Calculated properties

Compound & Method & Remark & Bond strength (BDE, 0 K) [eV] \\
\hline
gas-phase dissociation SeCl(NEtMe) → SeCl + NEtMe & CCSD(T)//ωB97X-D3(BJ) & not checked against measurements & 2.39 \\